Simulation summary

| formula | space group | functional | net magnetic moment [μB per atom] |
|---|---|---|---|
| Ba5Ta2O9I2 | P6_3/mmc | DFT-r2SCAN | 0.00 |
| chalcopyrite lithium aluminum telluride | - | HSE06+D3 | 0.00 |
| Ag8PbMg16CdGa6S32 | P1 | r2SCANh | 0.00 |
| Cu2NiO4 | C2/c | r2SCAN+U+rVV10 | 0.00 |
| Y11AgNb3IO28 | P2 | DFT-HSE06 | 0.00 |
| ZnSiP2 | Pca21 | DFT-HSE06 | 0.00 |
| BaSiC3 | R-3m | DFT-r2SCAN | 0.00 |
| ZrIrAl5 | P4/mmm | DFT-r2SCAN | 0.00 |
| Zr4WC5 | C2/m | DFT-r2SCAN | 0.00 |
| BiScS3 | Pnma | r2SCAN+rVV10 | 0.00 |
| MgBe2(PO4)2 | R3 | DFT-HSE06 | 0.00 |
| PdPtRu2Te8 | P-1 | r2SCAN+rVV10 | 0.00 |
| B2SO6 | Ibam | r2SCAN+rVV10 | 0.00 |
| Ca3MgTe4 | Cmmm | DFT-r2SCAN | 0.00 |
| MnIrGa | P6_3/mmc | DFT-r2SCAN | 0.00 |
| vanadium dioxyfluoride (VO2F) | P3_121 | r2SCAN+U | 0.00 |